First-principles data

crystal; system; functional; remark; thermochemical reaction threshold ΔE(0 K) [eV]
gas-phase ion-pair dissociation e⁻ + TaCl4(NH2) → TaCl3(NH2)⁺ + Cl⁻ + e⁻; -; B2GP-PLYP-D3(BJ)//ωB97X-D3(BJ); not checked against measurements; 7.12
gas-phase dissociative ionization e⁻ + Al(tBu)2 → Al(tBu)⁺ + tBu + 2 e⁻; -; r2SCAN-D4//ωB97X-D3(BJ); not checked against measurements; 8.15
gas-phase dissociative electron attachment e⁻ + OsMe4 → OsMe3⁻ + CH3; -; PBE0-D3(BJ)//ωB97X-D3(BJ); not checked against measurements; 2.26
the gas-phase dissociative ionization e⁻ + CoFCl2 → CoFCl⁺ + Cl + 2 e⁻; -; PBE0-D3(BJ)//ωB97X-D3(BJ); not checked against measurements; 12.66
gas-phase dissociative ionization e⁻ + CF3OCHF2 → CF3O⁺ (much stretched) + CHF2 + 2 e⁻; parent molecule: difluoromethyl trifluoromethyl ether; r2SCAN-D4//ωB97X-D3(BJ); DFT may falsely share the charge between the ion's pieces; 16.91
gas-phase ion-pair formation e⁻ + SbH2(vinyl) → SbH(vinyl)⁺ + H⁻ + e⁻; -; r2SCAN-D4//ωB97X-D3(BJ); not checked against measurements; 9.84
gas-phase dissociative ionization e⁻ + InMe(iPr) → In(iPr) + CH3⁺ + 2 e⁻; -; PBE0-D3(BJ)//ωB97X-D3(BJ); not checked against measurements; 11.17
gas-phase dissociative ionization e⁻ + Htriaz → triaz⁺ + H + 2 e⁻; parent molecule: 1,3-diisopropyltriazene, triaz: the neutral radical of the 1,3-diisopropyltriazenido ligand; B2GP-PLYP-D3(BJ)//ωB97X-D3(BJ); this method's mean absolute error is over its lab check's limit; 10.14
O2CH-loss channel giving rearranged [Ir(O2CH)]⁻ in gas-phase DEA to Ir(O2CH)2; -; PBE0-D3(BJ)//ωB97X-D3(BJ); "not checked against measurements; a ground state's spin is unsure"; 2.92
gas-phase ion-pair formation e⁻ + Se(vinyl)2 → Se(vinyl)⁻ + C2H3⁺ + e⁻; -; ωB97M-V//ωB97X-D3(BJ); not checked against measurements; 9.44
dissociative (e,2e) reaction of gas-phase CH2Br leading to neutral CH2 and the Br⁺ ion; -; PBE0-D3(BJ)//ωB97X-D3(BJ); not checked against measurements; 15.21
the gas-phase dissociative ionization e⁻ + GaH3(thf) → GaH3⁺ (as loosely held pieces) + THF + 2 e⁻; thf: tetrahydrofuran; ωB97M-V//ωB97X-D3(BJ); not checked against measurements; 10.95
the gas-phase dissociative electron attachment e⁻ + ZrH3(SH) → ZrH2(SH)⁻ (rearranged) + H; -; PBE0-D3(BJ)//ωB97X-D3(BJ); not checked against measurements; -0.14
the gas-phase dissociative ionization e⁻ + SiCl3(OPh) → SiCl3 + OPh⁺ + 2 e⁻; -; PBE0-D3(BJ)//ωB97X-D3(BJ); not checked against measurements; 12.65
gas-phase electron–SnF(NH2)2 collision process yielding the Sn(NH2)2⁺ fragment ion, a neutral F atom and 2 free electrons; -; r2SCAN-D4//ωB97X-D3(BJ); not checked against measurements; 11.67
gas-phase dissociative ionization e⁻ + CuCl(C2Me2) → CuCl + MeC≡CMe⁺ + 2 e⁻; C2Me2: 2-butyne; ωB97M-V//ωB97X-D3(BJ); not checked against measurements; 10.91
reaction CF3SH(g) + e⁻ → CF3⁺(g) + SH(g) + 2e⁻; parent molecule: trifluoromethanethiol; ωB97M-V//ωB97X-D3(BJ); not checked against measurements; 12.26
gas-phase electron–ZrFCl2 collision process yielding the ZrCl2⁺ fragment ion, a neutral F atom and 2 free electrons; -; CCSD(T)//ωB97X-D3(BJ); not checked against measurements; 14.13
gas-phase dissociative ionization e⁻ + SiMe2(OSiMe3)2 → (CH3)3SiOSi(CH3)2OSi(CH2)(CH3)2⁺ (rearranged) + H + 2 e⁻; parent molecule: octamethyltrisiloxane; r2SCAN-D4//ωB97X-D3(BJ); not checked against measurements; 10.06
gas-phase ion-pair dissociation e⁻ + MgF2 → MgF⁺ + F⁻ + e⁻; -; CCSD(T)//ωB97X-D3(BJ); not checked against measurements; 10.50
gas-phase ion-pair formation e⁻ + tfac → CH3C(O)CHCO⁺ + CF3⁻ + e⁻; parent molecule: the neutral radical of the trifluoroacetylacetonato ligand; PBE0-D3(BJ)//ωB97X-D3(BJ); not checked against measurements; 9.02
gas-phase dissociative electron attachment e⁻ + CF3COMe → CF3 + CH3CO⁻; parent molecule: 1,1,1-trifluoroacetone; PBE0-D3(BJ)//ωB97X-D3(BJ); not checked against measurements; 3.19
OH⁻ + YH2 fragmentation channel in DEA to gaseous YH2(OH); -; CCSD(T)//ωB97X-D3(BJ); not checked against measurements; 3.94
the gas-phase dissociative ionization e⁻ + TaCl4(acac) → TaCl3(acac)⁺ + Cl + 2 e⁻; acac: acetylacetonato; ωB97M-V//ωB97X-D3(BJ); not checked against measurements; 10.00